Simulation summary

Ca2Cd2P3 (space group C2/m) was studied in r²SCAN, where its ΔHf equals -0.85 eV/atom. MoSc (space group P4/nmm) was studied in r2SCAN+rVV10, where its ΔHf equals 0.03 eV/atom.